First-principles data

We ran r²SCAN on Sr₂Cu₂MgO₂Se₂ (I4/mmm, #139) and found that its ΔEf is -1.9 eV per atom.

When ordered BaCd₂PSb₀.₅As₀.₅ (I4mm, #107) is calculated with LAK (remark: doubtful: it includes the strain energy of another functional's geometry), the ΔEf is -0.6 eV per atom.

When ordered Rb₀.₅Cs₂.₅P (P3m1, #156) is calculated with DFT-LDA (remark: doubtful: it includes the strain energy of another functional's geometry), the ΔEf is -0.2 eV per atom.

We ran HSE on NaScSeTe (R3m, #160) and found that its ΔEf is -1.6 eV per atom.

We ran HSE on TlRbBi₂S₄ (C2, #5) and found that its ΔEf is -0.6 eV per atom.

When In₆GaN₂As₅ (R3m, #160) is calculated with r²SCAN, the ΔEf is 0.0 eV per atom.

We ran vdW-DF2 on ordered Zn₀.₅Cd₀.₅S₀.₅Se₀.₅ (Cm, #8) and found that its ΔEf is -0.8 eV per atom.

When BeZnTeSe (Cc) is calculated with PET-MAD-S 1.6 (machine-learned potential), the ΔEf is -0.7 eV per atom.

When Cd₂Hg₄SOTe₄ (C2, #5) is calculated with DFT-LDA (remark: doubtful: it includes the strain energy of another functional's geometry), the ΔEf is -0.3 eV per atom.

When Mg3GeS4 (I-42m) is calculated with r²SCAN+rVV10, the ΔEf is -1.2 eV per atom.

When Al2TeSe4 (I4/m) is calculated with PET-OMAD-S (machine-learned potential), the ΔEf is -0.6 eV per atom.

When BaCu₂As₂ (P4/nmm, #129) is calculated with AM05, the ΔEf is -0.5 eV per atom.

When Cu₂InScO₄ (P2/m, #10) is calculated with GGA-PBEsol, the ΔEf is -1.8 eV per atom.

We ran SevenNet-0 (machine-learned potential) on Ba₂Cd₂O₂SeTe (P3m1, #156) and found that its ΔEf is -1.6 eV per atom.

We ran r²SCAN on TaNb₂N₅ (Cmc2₁, #36) and found that its ΔEf is -1.1 eV per atom.

When CaZrSb₂ (R3m, #160) is calculated with optB86b-vdW (remark: doubtful: it includes the strain energy of another functional's geometry), the ΔEf is -0.8 eV per atom.

We ran PET-OMat-S (machine-learned potential) on ordered Mg₀.₄Hg₀.₂Zn₀.₄Se (R3m, #160) and found that its ΔEf is -0.8 eV per atom.

We ran SCAN on Sc₂AgZn (P4/mmm, #123) (remark: doubtful: it includes the strain energy of another functional's geometry) and found that its ΔEf is -0.4 eV per atom.

We ran BEEF-vdW on Ta₆CN₂ (P312, #149) and found that its ΔEf is -0.8 eV per atom.

We ran optB88-vdW on AgCa₂Br₅ (C2/c, #15) (remark: doubtful: it includes the strain energy of another functional's geometry) and found that its ΔEf is -1.9 eV per atom.

When WCuNi₂ (I-4m2, #119) is calculated with GGA-PBEsol, the ΔEf is 0.1 eV per atom.

When Zr₃W₂AlC₂ (P3m1, #156) is calculated with HSE (remark: doubtful: it includes the strain energy of another functional's geometry), the ΔEf is -0.3 eV per atom.

When TiGeN₂O (Cc, #9) is calculated with HSE, the ΔEf is -1.2 eV per atom.

When Sr₂Ir₃Ag (R-3m, #166) is calculated with DFT-LDA (remark: doubtful: it includes the strain energy of another functional's geometry), the ΔEf is -0.2 eV per atom.